CuAu3Re (C2/c), -3% biaxial strain in the (100) plane
functional: DFT-r2SCAN
remark: doubtful: the cells may differ in a second way, such as a distortion that only some of them made, so their differences needn't come from the stated change
magnetic moment: 0.44 μB per atom

1T-MnTe2 (P-3m1)
functional: DFT (LDA)
magnetic moment: 0.74 μB per atom

Mn3CdSe2Te2 (R3m)
functional: DFT (LDA)
remark: not the ground state
magnetic moment: 1.85 μB per atom

Fe3RhTa4 (P4/mmm), +0.75% shear strain between [100] and [001]
functional: DFT-HSE06
magnetic moment: 0.66 μB per atom

Pt2Co3W3 (Pmm2)
functional: DFT (LDA)
magnetic moment: 0.46 μB per atom

Co4VHf3 (P4/mmm)
functional: DFT-PBEsol
magnetic moment: 0.52 μB per atom

MnCuS2 (P63/mmc), on the lattice of CuCoS2
functional: DFT-r2SCAN
magnetic moment: 0.95 μB per atom

CoCuMn2Se4 (P-42m)
functional: optB88-vdW
remark: doubtful
magnetic moment: 0.75 μB per atom

Al5CoMn4 (P4/mmm), +0.5% biaxial strain in the (001) plane
functional: WC
magnetic moment: 0.93 μB per atom

OsMoKO6 (P312)
functional: DFT-HSE06
magnetic moment: 0.33 μB per atom

NpS2 (P4/nmm)
functional: DFT (LDA)
magnetic moment: 1.16 μB per atom

NiCo2Fe3 (P-3m1)
functional: WC
magnetic moment: 2.06 μB per atom

Co5Fe3Mn2 (P4/mmm)
functional: DFT-PBEsol
remark: doubtful
magnetic moment: 0.80 μB per atom

MnTe (I-4m2)
functional: PBEsol+SOC
magnetic moment: 0.00 μB per atom

Cr2Se2ClI (Pmm2)
functional: r²SCAN+SOC
magnetic moment: 1.00 μB per atom

BiAm (R-3m)
functional: DFT-PBEsol
magnetic moment: 0.00 μB per atom